Computed values

GaIn₂N₄Sc (Pm) by DFT (r2SCAN) => computed band gap 1.45 eV
GeSc₅Te₄ (I4/m), (100) surface, film thickness 9.1 Å by HSE12s+SOC => work function 3.14 eV
CsRbMgSn (Amm2), neutral Mg vacancy, 32-atom cell by optB86b-vdW (remark: doubtful: the moment doesn't fit the electron count, so bands are partly filled on this k-mesh) => net spin moment of the cell 0.978 μB, largest spin moment on one atom 0.218 μB
CsF₆NaPb (P312), neutral interstitial hydrogen, pure-element reservoirs, 27-atom supercell by hybrid DFT (HSE06) => formation energy -0.21 eV
O₃VZn (Cmcm) by DFT (PBEsol) => largest spin moment on one atom 0.755 μB
InSbSe₄ (P2/m) by DFT (LDA) => density of states within about 0.4 eV of the Fermi level 0.491 states/eV per atom
MoPt₄ (I4/m), (100) surface, film thickness 6.2 Å by PET-OMat-S (machine-learned potential) => surface energy 2.45 J/m2
CoNiGe (P-62m), (10-10) surface, 5.7 Å film by DFT (PBEsol) => density of states within about 0.2 eV of the Fermi level 1.143 states/eV per atom, spin polarisation near the Fermi level -52.37 %, largest spin moment on one atom 1.049 μB
BiS₄Tl₂Y (P2/m), neutral sulfur-on-bismuth antisite defect, simulation box of 32 atoms by hybrid DFT (HSE06) => computed widest gap near the Fermi level 0.960 eV, computed gap between filled and empty levels 0.000 eV
Cu₂MoSe₄ (I4̄2m), tungsten at the molybdenum position, sublattice concentration 1/5 by rVV10 => computed widest gap near the Fermi level 0.839 eV, computed gap between filled and empty levels 0.839 eV
CoSc₃Zn₂ (P4/mmm) by DFT (PBEsol) => density of states within about 0.4 eV of the Fermi level 0.763 states/eV per atom, spin polarisation near the Fermi level -0.47 %, largest spin moment on one atom 0.242 μB
CdGeO3 ilmenite (R-3) by AM05 => formation energy -1.53 eV/atom
Ba₅Se₄Te (Immm) by DFT (r2SCAN) => volume 38.1 Å³/atom
L12 Co₃V, (311) surface, film thickness 5.2 Å by DFT (PBEsol) (remark: doubtful) => density of states within about 0.2 eV of the Fermi level 1.238 states/eV per atom, spin polarisation near the Fermi level -49.10 %, largest spin moment on one atom 1.392 μB
Ge₂Mg₄PdPt (P6̄m2), (112̄0) surface, film thickness 10.9 Å by DFT (PBEsol) (remark: doubtful) => density of states within about 0.2 eV of the Fermi level 0.228 states/eV per atom
Hf₂Rh₃Y (P4/mmm) by hybrid DFT (HSE06) => density of states within about 0.2 eV of the Fermi level 0.542 states/eV per atom
BeHg₂Mg₂Se₃Te₂ (Cm) by DFT (PBEsol) (remark: doubtful: two programs disagree under PBEsol) => hole mass (harmonic mean over directions) 0.201 m_e
α-TeO2 (P41212), P substituting for Te, 1 in 8 by SOGGA (remark: doubtful: it includes the strain energy of another functional's geometry) => substitution energy -1.78 eV
Pd₃Pt₄ (Immm), (100) surface, film thickness 4.1 Å by BEEF-vdW => work function 5.26 eV
MoS₈W₂Zr (Cm), neutral interstitial lithium, pure-element reservoirs, 24-atom supercell by OFR2 (remark: doubtful: it includes the strain energy of another functional's geometry) => formation energy -2.10 eV
MgYZn₁₁ (P1), far configuration by vdW-DF (remark: doubtful: it includes the strain energy of another functional's geometry) => interaction energy of the pair (negative for attraction) -0.017 eV
Al₂InP₂Sb (I4̄m2), (100) surface, film thickness 6.2 Å by PET-OMAD-S (machine-learned potential) => surface energy 0.75 J/m2
Ag₄CuZn₅ (P4/mmm), (101) surface, film thickness 11.5 Å by HISS => work function 4.27 eV
scheelite-type IO₄Rb, (001) surface, film thickness 9.7 Å by hybrid DFT (HSE06) => ionization energy 9.02 eV